DFT results

[PET-OMAD-S (machine-learned potential)] Y4ScAg5 (P4/mmm), (110) surface, 9.9 Å film: E_surf = 0.98 J m⁻²